TiTaZn<sub>4</sub> (space group Pmmm)
functional: r²SCAN
mean Bader basin volume (Ti): 11.8 Å³
mean Bader basin volume (Ta): 16.4 Å³
mean Bader basin volume (Zn): 15.4 Å³

Zr<sub>2</sub>N (space group R-3m)
functional: r²SCAN
mean Bader basin volume (Zr): 18.3 Å³
mean Bader basin volume (N): 12.6 Å³

Nb3FeB7 (space group Cmcm)
functional: r²SCAN
mean Bader basin volume (Nb): 11.8 Å³
mean Bader basin volume (Fe): 8.7 Å³
mean Bader basin volume (B): 7.9 Å³

Mn<sub>6</sub>NiPt (space group P4/mmm)
functional: r²SCAN
mean Bader basin volume (Mn): 12.3 Å³
mean Bader basin volume (Ni): 14.9 Å³
mean Bader basin volume (Pt): 21.3 Å³

Bi<sub>2</sub>NiPdO<sub>6</sub> (space group P2<sub>1</sub>/c)
functional: r2SCAN+U
mean Bader basin volume (Bi): 16.7 Å³
mean Bader basin volume (Ni): 8.8 Å³
mean Bader basin volume (Pd): 10.8 Å³
mean Bader basin volume (O): 11.6 Å³

cattiite (Mg<sub>3</sub>(PO<sub>4</sub>)<sub>2</sub>·22H<sub>2</sub>O)
functional: r2SCAN+rVV10
mean Bader basin volume (Mg): 4.6 Å³
mean Bader basin volume (H): 1.7 Å³
mean Bader basin volume (P): 2.8 Å³
mean Bader basin volume (O): 17.7 Å³

Sr<sub>2</sub>AgSn<sub>2</sub> (space group C2/m)
functional: r²SCAN
mean Bader basin volume (Sr): 21.6 Å³
mean Bader basin volume (Ag): 28.4 Å³
mean Bader basin volume (Sn): 40.3 Å³

Zr<sub>4</sub>Os<sub>2</sub>N (space group Fd-3m)
functional: r²SCAN
mean Bader basin volume (Zr): 13.6 Å³
mean Bader basin volume (Os): 25.9 Å³
mean Bader basin volume (N): 12.5 Å³

Ca<sub>2</sub>ZnPtO<sub>6</sub> (space group P2<sub>1</sub>/c)
functional: r²SCAN
mean Bader basin volume (Ca): 11.2 Å³
mean Bader basin volume (Zn): 8.3 Å³
mean Bader basin volume (Pt): 11.2 Å³
mean Bader basin volume (O): 12.3 Å³

Tl2AgAlCl6 (space group P-3m1)
functional: r2SCAN+rVV10
mean Bader basin volume (Tl): 32.9 Å³
mean Bader basin volume (Ag): 19.9 Å³
mean Bader basin volume (Al): 4.2 Å³
mean Bader basin volume (Cl): 28.5 Å³

AgAu3Zn4 (space group R-3m)
functional: r²SCAN
mean Bader basin volume (Ag): 16.8 Å³
mean Bader basin volume (Au): 20.4 Å³
mean Bader basin volume (Zn): 11.7 Å³

NdPt (space group Cmcm)
functional: r²SCAN
mean Bader basin volume (Nd): 19.7 Å³
mean Bader basin volume (Pt): 28.5 Å³

RbPb2NpI8 (space group P2/m)
functional: r2SCAN+U
mean Bader basin volume (Rb): 29.4 Å³
mean Bader basin volume (Pb): 28.4 Å³
mean Bader basin volume (Np): 24.0 Å³
mean Bader basin volume (I): 55.2 Å³

Li<sub>2</sub>S<sub>2</sub> (space group P4<sub>2</sub>/mnm)
functional: r²SCAN
mean Bader basin volume (Li): 3.7 Å³
mean Bader basin volume (S): 34.3 Å³

Rb<sub>3</sub>Ca<sub>2</sub>PuO<sub>6</sub> (space group C2/m)
functional: r2SCAN+U
mean Bader basin volume (Rb): 23.1 Å³
mean Bader basin volume (Ca): 12.2 Å³
mean Bader basin volume (Pu): 15.1 Å³
mean Bader basin volume (O): 16.1 Å³

La<sub>6</sub>InSn (space group P4/mmm)
functional: r²SCAN
mean Bader basin volume (La): 29.5 Å³
mean Bader basin volume (In): 41.2 Å³
mean Bader basin volume (Sn): 41.9 Å³